Simulation summary

Task: estimate the r2SCAN+rVV10 result for the reaction Mo(CO)6 → Mo(CO)5* + CO* at a full inhibitor layer of 1,3-dimethylimidazol-2-ylidene (bound by IMe → C5H7N2* + ½ H2; 2.6 per nm²) on Mo (110), bare (1.54 nm² of surface per supercell) (remark: not checked against measurements; an unconfirmed saddle; the inhibitors move aside, over an unknown barrier).
Answer: transition-state energy referenced to the reactants at infinite separation 1.00 eV, Ea from the adsorbed state 1.58 eV and ΔETS, inhibited minus uninhibited surface, each at its best site 6.31 eV

Task: estimate the PBE0-D3(BJ)//ωB97X-D3(BJ) result for the gas-phase DEA reaction SnH3Br + e⁻ → SnH3⁻ + Br (remark: not checked against measurements).
Answer: 0 K thermochemical threshold energy 1.56 eV

Q: What does ωB97M-V//ωB97X-D3(BJ) give for gaseous ScEtCl (name: chloro(ethyl)scandium) (remark: not checked against measurements)?
A: The adiabatic electron affinity (AEA) is 0.98 eV.

Task: estimate the HSE06 on r2SCAN geometries result for an O atom (neighbours Ga at 1.87 Å (which has 4 O), In at 2.11 Å (4 O), In at 2.13 Å (5 O); 3.18 Å from the defect) at an O vacancy (charge +1; the missing O was bonded to 3 In and 1 Ga; nearest metals In at 2.0 Å, In at 2.3 Å, In at 2.5 Å, Ga at 2.7 Å and Zn at 3.5 Å) in underdense amorphous InGaZnO4 of density 4.75 g/cm³ (remark: not checked against measurements; a learned potential made the glass; this form is never the stable one in HSE06).
Answer: ¹⁷O isotropic hyperfine coupling constant -39.2 MHz, smallest-magnitude ¹⁷O A-tensor principal component -26.2 MHz, principal ¹⁷O hyperfine coupling constant of intermediate magnitude -26.5 MHz and largest-magnitude ¹⁷O A-tensor principal component -64.9 MHz

Task: estimate the RPBE on rescaled rev-vdW-DF2 geometries result for Cl substituting for one Rh atom at a depth of 2.3 Å in Al/Rh-terminated RhAl(110) (remark: the same calculation in rev-vdW-DF2 missed its lab check on pure metals; metastable, as the impurity lies over 1 eV lower away from the site).
Answer: Cl_Rh defect formation energy with chemical potentials fixed by gas-phase HCl minus ½ H2 for Cl and the elemental solid for Rh 4.94 eV and ΔE_seg (this site minus the equivalent site at 4.3 Å depth) -0.91 eV

Task: estimate the ωB97M-V//ωB97X-D3(BJ) (ωB97X-V for some structures) result for a reaction intermediate of MoBr4 + BH3 → MoHBr3 + BH2Br (ligand exchange, gas phase) (2S + 1 = 3, old and new bonds coexisting) (remark: not checked against measurements).
Answer: enthalpy minus the summed enthalpies of the isolated reactants, all at 298 K -71.0 kJ/mol

Q: What does B3LYP-D4/C-PCM with no outer waters give for aqueous [ZrCl4(H2O)2] (octahedral, singlet)?
A: The distance from the most positive H to its bonded O atom is 0.972 Å, the zero-point vibrational energy is 139.0 kJ/mol and the number of atoms coordinated to Zr is 6.

Task: estimate the r2SCAN+rVV10 result for a C atom (in C13H17HfO; bonded to 3 H and C; one of 2 alike) of the adsorbed product of the step O-H* + Hf(MeCp)2Me(OMe) → O-Hf(MeCp)2(OMe)* + CH4 on α-cristobalite SiO2(101) slab with single (Q3) silanols at a coverage of 4.9 nm⁻² (at a coverage of 0.61/nm²) (remark: the product may have lower forms).
Answer: r(C-H) 1.09 Å, C–C bond length 1.49 Å and height above the topmost non-hydrogen atom of the adsorbate-free surface 1.7 Å

Q: What does a mean-field microkinetic model on r2SCAN+rVV10//rev-vdW-DF2 (worse than guessing on published processes) give for thermal ALD of RuSi on Ru/Si-terminated CsCl-type RuSi(110) from Ru(tmm)(CO)3, then SiH2Cl2 (doses: 10 Pa for 2 s then 100 Pa for 10 s, with 5 s purges, tmm: trimethylenemethane) (remark: this model missed its lab check; the model has no sink for the precursor's carbon, so any that stays limits growth; some by-products' volatility is assumed; no growth of RuSi, with solid SiC favoured; that may be false, as this functional puts deposition too far uphill)?
A: The net areal density of Ru atoms added per cycle at 200 °C is 0.0063 atoms/nm² and the net areal density of Si atoms added per cycle at 200 °C is 0.0094 atoms/nm².

Q: What does r2SCAN ΔSCF on r2SCAN+rVV10 geometries give for a Ti atom (bonded to 4 N, and to O of the surface) of intact adsorbed Ti(NMe2)4 on Ru(0001)-p(2×2)-O (θ = 1/4, hcp sites) (at a coverage of 0.99/nm²) (remark: not checked against measurements; less sure for a transition metal in a compound)?
A: The core-level Ti 2p3/2 binding-energy shift (relative to Ti bonded to 4 N in gaseous Ti(NMe2)4, after adding the adsorbate-free surface's work function) is 0.10 eV, the initial-state part of the Ti 2p3/2 shift (relative to Ti bonded to 4 N in gaseous Ti(NMe2)4, after adding the adsorbate-free surface's work function) is 2.75 eV and the final-state (screening) part of the Ti 2p3/2 shift (relative to Ti bonded to 4 N in gaseous Ti(NMe2)4, after adding the adsorbate-free surface's work function) is -2.65 eV.

Q: What does r2SCAN+rVV10 give for a free-standing (100) film of 6 cation layers cut from body-centred tetragonal (P42/mnm) GaN (bare slab, Miller indices for a 5.5 × 5.5 × 3.2 Å cell) (remark: not checked against measurements)?
A: The surface stress f along the 3.19 Å cell axis (f > 0 for tension) is -1.33 N/m, the surface stress ⊥ 3.19 Å cell edge (+ tensile, − compressive) is -1.41 N/m and the magnitude of the surface stress fxy (x along the 3.19 Å cell edge) is 0.00 N/m.

Task: estimate the r2SCAN+rVV10 result for a surface Si atom (bonded to 3 Si, and to O of the adsorbate; 0.4 Å below the adsorbate-free surface's top heavy atom) beside reacted AlMe2(OiPr) (split into C4H10AlO (on Si) and CH3 (on Si)) on Si(100)-p(2×2) (clean, buckled dimers) (at a coverage of 0.85/nm²) (remark: other products may be lower).
Answer: shortest Si–Si bond length 2.37 Å, length of the longest silicon–silicon bond 2.41 Å and substrate–adsorbate bond distance d(Si–O) 1.81 Å

Task: estimate the ωB97M-V//ωB97X-D3(BJ) result for the gas-phase dissociation BMe2(SiCl3)⁺ → BMe(SiCl3) + CH3⁺ (remark: not checked against measurements).
Answer: dissociation energy D_0 5.00 eV

Q: What does GGA-PBEsol give for scandium-doped ZrO2, monoclinic P21/c polymorph, 6.25% cation-site substitution, 1.56% of O sites vacant as compensation (in-plane cell vectors of the polar phase's (001) plane scaled by 0% biaxial strain, own orientation of lowest energy, one special quasi-random Zr30Sc2O63 cell) (remark: not checked against measurements)?
A: The calculated band gap Eg (counting any defect levels) is 3.49 eV.

Q: What does rev-vdW-DF2 give for the reaction Mo((CH3)3CN)2(HN(CH3)2)(NH2)* → Mo((CH3)3CN)2(NH2)* + HN(CH3)2* on Mo/N-terminated β-Mo2N(001) (remark: the program warned about an electronic state; the barrier may be too low, as DFT didn't follow the whole path)?
A: The Mo-N bond length in the transition state (breaking bond) is 2.90 Å, the ν‡ (magnitude of the imaginary frequency, fixed slab) is 59 cm⁻¹, the q_Bader(ads) at the TS is -0.99 e and the ΔZPE‡ (forward) is -0.02 eV.

Task: estimate the HSE06 on r2SCAN geometries result for a Ga atom (bonded to 5 O; 3.74 Å from the defect) at an O vacancy holding one H (charge -1; as H on metal; the missing O was bonded to 3 In and 1 Ga; nearest metals Ga at 1.7 Å, In at 1.8 Å, In at 2.5 Å, Ga at 3.6 Å and Ga at 3.7 Å) in amorphous ternary oxide containing indium and gallium in a mole ratio of 1 to 1 (remark: such values missed their lab check; a learned potential made the glass; metals trap two of the electrons, and in HSE06 such forms are almost never as stable as charge +1).
Answer: C_Q (e²qQ/h) of ⁷¹Ga 13.2 MHz

Q: What does ωB97M-V//ωB97X-D3(BJ) give for gaseous Co(MeCp)H (name: hydrido(methylcyclopentadienyl)cobalt) (remark: not checked against measurements)?
A: The adiabatic ionization potential with rearrangement of the cation is 7.26 eV, the vertical electron affinity EA_v is 0.81 eV, the adiabatic electron affinity (AEA) is 1.03 eV and the vertical detachment energy of the anion is 1.01 eV.

Task: estimate the B2GP-PLYP-D3(BJ)//ωB97X-D3(BJ) result for the gas-phase dissociative electron attachment e⁻ + GaMe2(NMe2) → GaMe2 + NMe2⁻ (remark: not checked against measurements).
Answer: 0 K thermochemical threshold energy 3.02 eV

Q: What does HSE06 ΔSCF give for an O atom (bonded to 1 Si at 1.59 Å and 1 Hf at 2.01 Å with an angle of 142°; 1.3 Å from the defect's centre; 0.4 Å into the amorphous SiO2 from the interface) at an O vacancy (charge +2; 0.2 Å into the monoclinic HfO2 from the interface) in a stack of (001)-oriented monoclinic HfO2 on amorphous SiO2 (remark: atoms' shifts narrowly missed their lab check; one small model of the interface; includes a wider rearrangement of the stack; atoms move off their sites; the defect has rebonded away from its first site; not converged with the cell's size; includes this model's interface dipole)?
A: The O 1s core-level shift relative to the mean binding energy inside the defect-free monoclinic HfO2 is 0.88 eV.

Q: What does LAK give for Cr3Si-type Mo3Pt (r²SCAN geometry) (remark: the lattice has imaginary phonons at 295 K in one or more functionals)?
A: The ρ₀λ product (constant mean free path approximation) is 9.72 ×10⁻¹⁶ Ω m².

Q: What does HSE06-D3(BJ)//r2SCAN+rVV10 give for the reaction O-H* + SiMe3Cl → O-SiMe3* + HCl (SiMe3Cl = chlorotrimethylsilane) on amorphous Al2O3 with 7.2 OH per nm² (1.11 nm² cell) (remark: r2SCAN+rVV10 missed its lab check on barriers; a lower path may exist; one patch of a glass that a learned potential made; other bonds change too; the slab has a lower form)?
A: The Ea from the adsorbed state is 0.45 eV, the transition-state energy referenced to the reactants at infinite separation is -0.40 eV and the largest Ea from a path minimum is 0.71 eV.

Q: What does ωB97M-V//ωB97X-D3(BJ) give for the gas-phase dissociative ionization e⁻ + nBu → CH3CH2CH2CH + H⁺ + 2 e⁻ (parent molecule: butyl radical) (remark: not checked against measurements; a ground state's spin is unsure)?
A: The 0 K thermochemical threshold energy is 18.04 eV.

Task: estimate the scalar-relativistic r2SCAN result for an isolated pair of neutral V and Ga atoms (lowest electronic state found, spin-unrestricted).
Answer: ⟨S²⟩ at 1.2 Å 2.14, ⟨S²⟩ at 1.3 Å 2.16, ⟨S²⟩ at 1.4 Å 2.08, ⟨S²⟩ at 1.5 Å 2.12, ⟨S²⟩ at 1.6 Å 12 and ⟨S²⟩ at 1.8 Å 12

Q: What does scalar-relativistic ωB97M-V give for the isolated neutral Be–Zn diatomic system (lowest-energy spin-unrestricted solution found) (remark: unlike r2SCAN's)?
A: The number of unpaired electrons (nα − nβ) at r = 1.6 Å is 0.00.

Q: What does r2SCAN+rVV10//rev-vdW-DF2 give for Mo(CO)6* → Mo(CO)5* + CO* on Si-terminated tetragonal MoSi2(112) (remark: this method puts whole depositions too far uphill)?
A: The reaction energy at infinite separation of the adsorbed species is -0.49 eV.

Task: estimate the HSE result for interstitial hydrogen in a monoclinic HfO2(001) stack between Ti3AlC(001) electrodes (1.8 Å from the terminating plane of the electrode at interface 1, density per area 7.5×10¹³ cm⁻²) (remark: one site in one model; run without spin; only its sign was checked against measurements).
Answer: electron injection barrier shift (positive = EWF increase) 0.02 eV

Task: estimate the r2SCAN-D4//PBE0-D3(BJ) result for the gas-phase reaction Cu(acac)(N2) → Cu(acac) + N2 (acac: acetylacetonato) (remark: this method missed its lab check).
Answer: bond dissociation enthalpy, ΔH_298 116.7 kJ/mol

Task: estimate the ωB97M-V//ωB97X-D3(BJ) result for the dissociation of GaF2Br⁻ into GaF2 and Br⁻ in the gas phase (remark: not checked against measurements).
Answer: dissociation energy D_0 2.13 eV

Task: estimate the r2SCAN+rVV10 result for atomic O adsorbed on hydroxylated wurtzite ZnO(0001), with 5.6 bridging OH per nm² (surface coverage 0.92 /nm²) (remark: the slab has an unscreened polarization field; a bond of the surface opens).
Answer: deformation energy of the surface 1.46 eV, interaction energy of adsorbate and substrate frozen in their adsorbed geometries -3.83 eV, non-local dispersion part of the adsorption energy -0.07 eV, change in vibrational zero-point energy (ZPE) due to adsorption 0.08 eV and maximum adsorbate vibrational wavenumber (harmonic approximation) 887 cm⁻¹

Task: estimate the r2SCAN+rVV10 result for Gd–Si co-doped polar o-phase HfO2 (Pca2_1) with Gd on 12.5% and Si on 6.25% of cation sites, compensated by vacancies on 3.12% of O sites (zero pressure, one Hf26Gd4Si2O62 SQS) (remark: not checked against measurements; the polar phase is strongly distorted; 4f levels left out).
Answer: calculated band gap Eg (counting any defect levels) 4.43 eV

Q: What does optB88-vdW//rev-vdW-DF2 give for the reaction Ru(tmm)(CO)3* → Ru(CH2C(CH)CH2)(CO)3* + H* on Al-terminated RuAl(100) (tmm: trimethylenemethane) (remark: the same calculation in rev-vdW-DF2 missed its lab check)?
A: The forward barrier Ea,fwd, referenced to the adsorbed reactant is 1.34 eV and the transition-state level on the energy profile, with the gas-phase reactant as zero is -0.37 eV.

Q: What does r2SCAN+rVV10 on r2SCAN geometries give for an extra Mg atom in amorphous Si3N4 (Fermi level at mid-gap) (remark: not checked against measurements; a learned potential made the glass; no lower charge was tried; the guest binds to a flaw of the glass in some cells)?
A: The lowest-energy charge state is 0.00 e.